Calculated properties

RbMgSbI6 [P312] / r2SCAN+D3(BJ)-ATM / mean electron effective mass: 1.09 electron masses
CsBe2Cl5 [C2] / HSE06 hybrid DFT / mean electron effective mass: 0.43 electron masses